Calculated properties

formula & symmetry & system & theory & remark & result \\
\hline
SnSiO4 & I41md & - & DFT-PBEsol & - & reciprocal of the direction-averaged inverse hole effective mass 1.372 mₑ; Hill-averaged shear modulus G$_{H}$ 94.95 GPa; modulus of elasticity (Hill average) 248.4 GPa; second-order elastic constant C$_{11}$ 411.4 GPa; second-order elastic constant C$_{12}$ 11.50 GPa; second-order elastic constant C$_{13}$ 156.3 GPa \\
YN & - & slab model of the (001) surface, about 12 Å thick, with Lu for the outermost Y & DFT-PBE & - & workfunction 3.44 eV \\
Mn3Fe3GaAs & P-4m2 & - & DFT-PBE & - & magnetization M 1.49 μ_B/atom \\
Hf3Zr3N4O6 & Cm & C substituting for N (site 4 of 4), 1 in 8 & MACE-MPA-0 (machine-learned potential) & - & substitution energy 3.34 eV \\
NiVSi (110) & F-43m & 3.8 Å film & DFT-PBEsol & - & largest on-site spin moment 0.895 μB \\
SnMg$_{2}$GeO$_{6}$ & R3 & - & DFT-PBEsol & doubtful & reciprocal of the direction-averaged inverse hole effective mass 2.211 mₑ \\
MnFe2Ni3 & P2/m & (001) surface, 12.2 Å film & MEAM (force field) & - & γ$_{surf}$ 1.89 J/m^2 \\
Ni$_{4}$Pd$_{3}$Pt$_{2}$Fe$_{3}$ & P2/m & - & EAM (force field) & - & bulk modulus B 171 GPa \\
Ga$_{2}$Pd$_{2}$Ce (100) & P4/nmm & 8.4 Å film & DFT-PBEsol & - & nearest-neighbor distance averaged over all atoms 2.598 Å; slab thickness between the outermost nuclei 6.647 Å; smallest interatomic separation 2.437 Å \\
MgLi$_{2}$Si & P-43m & neutral v$_\text{Li}$ (site 2 of 3), 32-atom cell & DFT-PBEsol & - & calculated gap between the highest occupied and lowest unoccupied levels 0.000 eV \\
W$_{3}$Hf$_{3}$C$_{5}$ & Cm & neutral v$_\text{C}$ (site 2 of 3), 33-atom cell, from the pure elements & DFT-PBE & doubtful: it includes the strain energy of another functional's geometry & energy of formation 1.20 eV \\
Na$_{2}$SeO$_{4}$ & Fddd & neutral v$_\text{Se}$, 28-atom cell & DFT-r2SCAN & - & average displacement of first-nearest-neighbor atoms away from the defect site -0.371 Å; max. displacement of host atoms 0.372 Å \\